Calculated properties

| Compound | Symmetry | System | Method | Remark | Isotropic ⁹⁵Mo hyperfine coupling a [MHz] | Axial ⁹⁵Mo hyperfine coupling b (A∥ = a + 2b) [MHz] |
|---|---|---|---|---|---|---|
| monoclinic HfO2 | P21/c | interstitial Mo, charge +1, spin 1/2, about C1 symmetry, nucleus: Mo with 6 O at 2.10 to 2.23 Å and 3 Hf at 2.58 to 2.70 Å, part of the defect and with the most spin | PBEsol on HSE06 geometries | transition-metal guests' couplings missed their lab check; the orbital term is left out, and may be large | -57.8 | -22.0 |
| diamond cubic Si | Fd-3m | Mo at a substitutional site (MoSi), charge 0, spin 1, about Td symmetry, nucleus: Mo with 4 Si at 2.44 to 2.45 Å, part of the defect and with the most spin | HSE06 | transition-metal guests' couplings missed their lab check; the orbital term is left out, and may be large | 33.0 | 0.00 |